Calculated properties

clean InN(0001)-2×2 with In adatoms, neutral Zn atom on In's site, 1.30 nm² cell | r2SCAN+rVV10 (remark: includes a rearrangement of the surface; the polar slab has an unscreened field; the reference's carrier lies at the surface, so it depends on that one's depth) | mean length of the Zn atom's bonds to the host (in the top atomic layer (a site that bears an adatom)) 1.98 Å